DFT results

Mg2SiO4 [P-3m1], -2.25% uniaxial deformation along [1-100], cell otherwise fixed by PET-OMAD-S (machine-learned potential) -> energy relative to the unstrained cell 3.127 meV/atom, uniaxial stress, positive in tension -4.404 GPa
Cu4Ni5Rh [P4/mmm] by r²SCAN -> density of states within about 0.2 eV of the Fermi level 0.933 states/eV per atom, largest spin moment on one atom 0.934 μB